Calculated properties

With HSE06, we obtain for a C atom (bonded to 4 Si at 1.88 to 1.98 Å; 2.0 Å from the defect's centre; 1.3 Å into the 4H-SiC from the interface at the Si face (0001) of 4H-SiC) at a Si dangling bond (backed by three C) (charge -1; 0.5 Å into the 4H-SiC from the interface at the Si face (0001) of 4H-SiC) in a stack of SiO2 on the {0001} faces of 4H-SiC (structural model 2) (remark: one small model of the interface) a carbon partial atomic charge (IAO scheme, ground state) of -1.05 e.